Zr4CoRh3 (space group Pm); r²SCAN; ρλ along the worst axis 29.1 ×10⁻¹⁶ Ω m²
URh6Si4 (space group P-6m2); r²SCAN; Si 3p orbital occupancy per atom 2.6; barycentre of the filled part of the Si 3p band referenced to the Fermi energy -4.52 eV
Y3ZrPt12 (space group P4/mmm); r²SCAN; Fermi-level density of states g(EF) in the presence of SOC 0.63 per eV per atom; cohesive energy including spin-orbit coupling 6.01 eV/atom
Mn3RhN antiperovskite; r²SCAN; highest spin moment in any atom-centred sphere 3.17 Bohr magnetons
BaPdAgIn (space group R3m); r²SCAN; Ba 5p orbital occupancy per atom 6.0; barycentre of the filled part of the Ba 5p band referenced to the Fermi energy -14.10 eV; Pd 4d orbital occupancy per atom 9.5; barycentre of the filled part of the Pd 4d band referenced to the Fermi energy -2.80 eV; Ag 4d orbital occupancy per atom 9.8; barycentre of the filled part of the Ag 4d band referenced to the Fermi energy -5.17 eV
Ca3NiAl3Ge2 (space group P-62m); r²SCAN; Ge 4p orbital occupancy per atom 3.6; barycentre of the filled part of the Ge 4p band referenced to the Fermi energy -1.95 eV
ScNiRh2B (space group P4/mmm); r²SCAN; formation energy per atom -0.75 eV/atom
NaH2PO4 (space group P2_1/c); r²SCAN; nearest-neighbour H–O distance 1.00 Å; nearest-neighbour P–O distance 1.50 Å; nearest-neighbour Na–O distance 2.33 Å
Mn5AuS8 (space group F-43m); r²SCAN; size of the spin moment per gold atom with spin-orbit interaction included 0.17 Bohr magnetons; total spin moment M_spin with spin–orbit coupling (SOC) 10.01 μB per formula unit
ordered In0.5Ga0.5S (space group I4/mcm); r²SCAN; nearest-neighbour Ga–S distance 2.28 Å; nearest-neighbour In–In distance 2.95 Å
La2Ag3InAl4 (space group P-4m2); r²SCAN; width of the energy range where the principal components of Re ε differ in sign 0.00 eV; mean imaginary dielectric constant ε₂ due to interband transitions at wavelengths of 800 to 2500 nm 25
TaRuIrZn (space group F-43m); r²SCAN; CIELAB lightness L* 78; a* value 1; CIELAB b* 5; C*ab 5
AsS5F (space group P1); r²SCAN+rVV10; energy spacing of the two uppermost valence bands 0.52 eV
NdI2Br (space group C2/m); HSE06 (remark: 4f levels left out); computed bandgap energy 3.53 eV
Mg3Pd3Ga8 (space group Immm); r²SCAN; mean Bader atomic volume of magnesium 7.1 Å³; mean Bader atomic volume of palladium 22.5 Å³; mean Bader atomic volume of gallium 19.6 Å³
Na2CeCu2S4 (space group C2/m); r²SCAN shifted to the HSE06 gap; static refractive index n(0) 2.61; optical permittivity ε_opt 6.80; 589 nm refractive index 3.08; static electronic birefringence 0.505; double refraction for 589 nm light 0.894; absorption threshold for vertical transitions at α = 1 μm⁻¹ 1.46 eV
K3ScCr2Se6 (space group C2/m); r²SCAN; saturation magnetic polarisation Js 0.24 T
AgRhIO6 (space group P-31c); r²SCAN; O 2p orbital occupancy per atom 4.8; barycentre of the filled part of the O 2p band referenced to the Fermi energy -3.90 eV
AuSCl (space group P-1); r²SCAN+rVV10; volume per atom 23.5 Å3/atom
SrPrCuSe3 (space group Pnma); r²SCAN+rVV10 shifted to the HSE06 gap; real part of the refractive index for E ∥ a at 589 nm 2.88; refractive index n along [010] at λ = 589 nm 2.88; refractive index nc at 589 nm 2.84
Li4YNp3S8 (space group R-3m); r²SCAN; effective hole mass parallel to the ab plane 0.67 m₀; mh* along c 22 m₀
Ti2Si2O7 (space group C2/m); r²SCAN+U; density ρ 3.60 g/cm3
Ba2YCu2InO7 (space group P4/mmm); r²SCAN shifted to the HSE06 gap; static refractive index n(0) 2.24; optical permittivity ε_opt 5.01; 589 nm refractive index 2.41; static electronic birefringence 0.316; double refraction for 589 nm light 0.491; Abbe number (νd) 7.1
AmMoO4 (space group C2/c); r²SCAN+U (remark: Five compounds that might be among its lowest competing phases went uncalculated, so the energy above the hull may be too low); energy above hull (E_hull) 20 meV/atom